Computed values

## gas-phase reaction [ZnMe(OEt)]2 → 2 ZnMe(OEt)
a collision-limit estimate on r²SCAN-D4//PBE0-D3(BJ) results
remark: not checked against measurements
log10 of an upper bound on the high-pressure rate constant in s⁻¹ (200 °C): 2.8
log10 of an upper bound on the high-pressure rate constant in s⁻¹ (300 °C): 5.7
log10 of an upper bound on the high-pressure rate constant in s⁻¹ (400 °C): 7.8

## gas-phase reaction [Ag(NMe2)]2 → 2 Ag(NMe2)
a collision-limit estimate on ωB97M-V//PBE0-D3(BJ) results
remark: not checked against measurements
log10 of an upper bound on the high-pressure rate constant in s⁻¹ (200 °C): -3.1
log10 of an upper bound on the high-pressure rate constant in s⁻¹ (300 °C): 0.8
log10 of an upper bound on the high-pressure rate constant in s⁻¹ (400 °C): 3.6

## gas-phase reaction SbH2(SiMe3) → SbH2 + SiMe3
a collision-limit estimate on r²SCAN-D4//PBE0-D3(BJ) results
remark: not checked against measurements
log10 of an upper bound on the high-pressure rate constant in s⁻¹ (200 °C): -8.4
log10 of an upper bound on the high-pressure rate constant in s⁻¹ (300 °C): -3.8
log10 of an upper bound on the high-pressure rate constant in s⁻¹ (400 °C): -0.7

## gas-phase reaction ZnFCl → ZnCl + F
a collision-limit estimate on r²SCAN-D4//PBE0-D3(BJ) results
remark: not checked against measurements
log10 of an upper bound on the high-pressure rate constant in s⁻¹ (200 °C): -38.0
log10 of an upper bound on the high-pressure rate constant in s⁻¹ (300 °C): -28.4
log10 of an upper bound on the high-pressure rate constant in s⁻¹ (400 °C): -21.7

## gas-phase reaction GeCl3(iPr-amd) → GeCl3 + iPr-amd, iPr-amd: N,N'-diisopropylacetamidinato
a collision-limit estimate on r²SCAN-D4//PBE0-D3(BJ) results
remark: not checked against measurements
log10 of an upper bound on the high-pressure rate constant in s⁻¹ (200 °C): -11.2
log10 of an upper bound on the high-pressure rate constant in s⁻¹ (300 °C): -5.6
log10 of an upper bound on the high-pressure rate constant in s⁻¹ (400 °C): -1.7

## gas-phase reaction SnH3Cl → SnH2Cl + H
a collision-limit estimate on ωB97M(2)//PBE0-D3(BJ) results
remark: not checked against measurements
log10 of an upper bound on the high-pressure rate constant in s⁻¹ (200 °C): -17.5
log10 of an upper bound on the high-pressure rate constant in s⁻¹ (300 °C): -11.4
log10 of an upper bound on the high-pressure rate constant in s⁻¹ (400 °C): -7.2

## gas-phase reaction ScCp2(NH2) → ScCp2 + NH2
a collision-limit estimate on r²SCAN-D4//PBE0-D3(BJ) results
remark: not checked against measurements
log10 of an upper bound on the high-pressure rate constant in s⁻¹ (200 °C): -23.2
log10 of an upper bound on the high-pressure rate constant in s⁻¹ (300 °C): -15.9
log10 of an upper bound on the high-pressure rate constant in s⁻¹ (400 °C): -10.9

## gas-phase reaction Ta(nPr)F4 → TaF4 + nPr
a collision-limit estimate on CCSD(T)//PBE0-D3(BJ) results
remark: not checked against measurements
log10 of an upper bound on the high-pressure rate constant in s⁻¹ (200 °C): -11.4
log10 of an upper bound on the high-pressure rate constant in s⁻¹ (300 °C): -6.0
log10 of an upper bound on the high-pressure rate constant in s⁻¹ (400 °C): -2.2